1. reaction Hf(HN(CH3)2)(N(CH3)2)3(NH)* → Hf(N(CH3)2)3(NH)* + HN(CH3)2* on Hf/N-terminated HfN(100): rev-vdW-DF2 (remark: this method missed its lab check; no saddle was found on the path) barrier along the proposed path, relative to the adsorbed reactant 0.61 eV
2. the reaction Al(CH3)2Cl* → Al(CH3)2* + Cl* on Al/Sc-terminated Al3Sc(111) precovered with 10.3 Sc per nm², 1.16 nm² cell: optB88-vdW//rev-vdW-DF2 (remark: the same calculation in rev-vdW-DF2 missed its lab check on clean surfaces' barriers; the surface itself rearranges; the program warned about an electronic state; an adsorbed state may be short-lived; it may split as it lands; no saddle was found on the path) barrier along the proposed path, relative to the adsorbed reactant 0.16 eV
3. cleavage of Si$_{2}$H$_{6}$* into SiH$_{3}$SiH$_{2}$* and H* on the (111) face of Ni/Si-terminated NiSi predosed with 1.3 iPr-amd per square nanometre, 1.54 nm² cell, iPr-amd: N,N'-diisopropylacetamidinate: rev-vdW-DF2 (remark: this method missed its lab check on clean surfaces' barriers; an adsorbed state may be short-lived; the layer rearranges into a higher form than its reference, and a lower one may exist; the barrier may be far too high, as the top wasn't joined to the reactant; no saddle, as the path falls straight to the products) barrier along the proposed path, relative to the adsorbed reactant 0.28 eV
4. NbI$_{5}$(ads) → NbI$_{4}$(ads) + I(ads) on NbSi$_{2}$(10$\bar{1}$2) (Si termination, Cl precoverage 7.8 nm⁻²), surface cell area 1.53 nm²: optB88-vdW//rev-vdW-DF2 (remark: the same calculation in rev-vdW-DF2 missed its lab check on clean surfaces' barriers; the surface itself rearranges; the layer rearranges into a lower form than its reference; an adsorbed state may be short-lived; it may split as it lands; the layer has a lower arrangement that the search missed; counts from the reactant's rearranged layer; the top may be too high, as its layer is in a higher form than the reactant's; no saddle, as the path falls straight to the products) barrier along the proposed path, relative to the adsorbed reactant 0.10 eV
5. N$_{2}$O* dissociation to N$_{2}$* and O* on the Ir(111) surface with 1.9 preadsorbed EtCp ligands per nm², surface cell area 1.61 nm²: rev-vdW-DF2 (remark: this method missed its lab check on clean surfaces' barriers; no saddle was found on the path) barrier along the proposed path, relative to the adsorbed reactant 0.00 eV, proposed-path E$_{max}$ relative to infinitely separated product adsorbates 1.95 eV, peak energy of the proposed reaction pathway with respect to the gaseous reactant -0.85 eV
6. the reaction Mo(PF3)3* → Mo(PF3)2* + PF3* on Mo/Si-terminated tetragonal MoSi2(110): r2SCAN+rVV10//rev-vdW-DF2 (remark: the same calculation in rev-vdW-DF2 missed its lab check; a ligand is bound by another atom than usual; no saddle, and the path may rise further; the top lies below the separated reactants or products) barrier along the proposed path, relative to the adsorbed reactant 0.14 eV
7. the reaction Al(hfac)(CH3)2* → Al(hfac)(CH3)* + CH3* on Al/Cu-terminated θ-CuAl2(101), hfac: hexafluoroacetylacetonate: rev-vdW-DF2 (remark: this method missed its lab check; the barrier may be far too high, as the top wasn't joined to the reactant; no saddle, as the path falls straight to the products) barrier along the proposed path, relative to the adsorbed reactant 0.85 eV, peak energy of the proposed reaction pathway with respect to the gaseous reactant -0.91 eV
8. reaction Al(Me-amd)(C2H5)* → Al(Me-amd)* + C2H5* on Al-terminated Ni2Al3(10-11), Me-amd: N,N'-dimethylacetamidinate: rev-vdW-DF2 (remark: this method missed its lab check; the barrier may be far too high, as the top wasn't joined to the reactant; no saddle, as the path falls straight to the products) barrier along the proposed path, relative to the adsorbed reactant 1.40 eV
9. reaction Hf(cyclo[CCHCHCHCH])CpCl2* → HfCpCl2* + cyclo[CCHCHCHCH]* on Si-terminated HfSi(210) (axes b < c < a): r2SCAN+rVV10//rev-vdW-DF2 (remark: the same calculation in rev-vdW-DF2 missed its lab check; an adsorbate's ring lies on the surface, and has nearly left its metal; no saddle was found on the path) barrier along the proposed path, relative to the adsorbed reactant 0.63 eV
10. dissociation of Si$_{3}$H$_{8}$* into SiH$_{3}$SiH$_{2}$* and SiH$_{3}$* on the Si-terminated NiSi$_{2}$(111) slab precovered by CH$_{2}$CHCH$_{2}$ at 5.2 per nm², surface cell area 1.15 nm²: rev-vdW-DF2 (remark: this method missed its lab check on clean surfaces' barriers; the surface itself rearranges; the layer has a lower arrangement that the search missed; the search may have missed a lower arrangement of the layer; no saddle, and the path may rise further) barrier along the proposed path, relative to the adsorbed reactant 2.93 eV